{"compound": "monoclinic MnAl2Cl8", "space_group": "C2/m", "method": "r2SCAN+U", "D_calc [g/cm^3]": 2.09, "energy above the lowest-energy combination of other phases [meV atom⁻¹]": 6}
{"compound": "tetragonal Ag2HgO2", "space_group": "P41212", "method": "r2SCAN+rVV10", "D_calc [g/cm^3]": 9.51, "energy above the lowest-energy combination of other phases [meV atom⁻¹]": -16, "crystal binding energy relative to isolated atoms [eV/atom]": 2.85}
{"compound": "orthorhombic CsKSe", "space_group": "Imma", "method": "PBE", "D_calc [g/cm^3]": 2.25, "energy above the lowest-energy combination of other phases [meV atom⁻¹]": 101, "crystal binding energy relative to isolated atoms [eV/atom]": 2.40}
{"compound": "double perovskite Sr2NiOsO6", "space_group": "I4/m", "method": "r²SCAN", "D_calc [g/cm^3]": 7.16, "energy above the lowest-energy combination of other phases [meV atom⁻¹]": -34, "crystal binding energy relative to isolated atoms [eV/atom]": 5.42, "DOS at E_F [per eV per atom]": 0.46}
{"compound": "Cu2ZnB2S5", "space_group": "P21", "method": "r²SCAN", "D_calc [g/cm^3]": 3.96, "energy above the lowest-energy combination of other phases [meV atom⁻¹]": 56, "crystal binding energy relative to isolated atoms [eV/atom]": 4.14}
{"compound": "triclinic Mn2FeTaO6", "space_group": "P1", "method": "r²SCAN", "D_calc [g/cm^3]": 6.64, "energy above the lowest-energy combination of other phases [meV atom⁻¹]": 24, "crystal binding energy relative to isolated atoms [eV/atom]": 5.91}
{"compound": "orthorhombic KAuTe", "space_group": "Cmcm", "method": "PBE", "D_calc [g/cm^3]": 5.30, "energy above the lowest-energy combination of other phases [meV atom⁻¹]": 17, "crystal binding energy relative to isolated atoms [eV/atom]": 2.78}
{"compound": "Pb2Th5O12", "space_group": "I4/mmm", "method": "PBEsol", "D_calc [g/cm^3]": 9.93}
{"compound": "tetragonal FeNiPt2", "space_group": "P4/mmm", "expt.": "density 15.39 g/cm³ (ferronickelplatinum, calculated from X-ray cell)", "method": "r²SCAN", "D_calc [g/cm^3]": 15.49, "energy above the lowest-energy combination of other phases [meV atom⁻¹]": -25, "crystal binding energy relative to isolated atoms [eV/atom]": 5.47, "DOS at E_F [per eV per atom]": 0.54}
{"compound": "tetragonal CaCo2P2", "space_group": "I4/mmm", "method": "r²SCAN", "D_calc [g/cm^3]": 5.20, "crystal binding energy relative to isolated atoms [eV/atom]": 4.52, "DOS at E_F [per eV per atom]": 0.44}
{"compound": "hexagonal Bi2Ge2Te5", "space_group": "P-3m1", "expt.": "density 7.244 g/cm³ (trigonal, from X-ray cell)", "method": "r2SCAN+rVV10", "D_calc [g/cm^3]": 7.07, "crystal binding energy relative to isolated atoms [eV/atom]": 3.00, "DOS at E_F [per eV per atom]": 0.06}
{"compound": "tetragonal RbNaO", "space_group": "P4/nmm", "method": "r2SCAN+rVV10", "D_calc [g/cm^3]": 3.96, "energy above the lowest-energy combination of other phases [meV atom⁻¹]": -17, "crystal binding energy relative to isolated atoms [eV/atom]": 2.87}
{"compound": "monoclinic MgVICl3", "space_group": "P2/m", "method": "r2SCAN+U", "D_calc [g/cm^3]": 3.29, "energy above the lowest-energy combination of other phases [meV atom⁻¹]": 71}
{"compound": "orthorhombic Rb3CuO2I", "space_group": "Fmmm", "method": "r2SCAN+rVV10", "D_calc [g/cm^3]": 4.29, "crystal binding energy relative to isolated atoms [eV/atom]": 3.19}
{"compound": "Co5H", "space_group": "C2/c", "method": "r²SCAN", "D_calc [g/cm^3]": 8.92, "crystal binding energy relative to isolated atoms [eV/atom]": 4.28, "DOS at E_F [per eV per atom]": 0.62}
{"compound": "hexagonal Ba3SbBO3", "space_group": "P63/mmc", "method": "PBE", "D_calc [g/cm^3]": 4.90, "energy above the lowest-energy combination of other phases [meV atom⁻¹]": -40, "crystal binding energy relative to isolated atoms [eV/atom]": 5.29}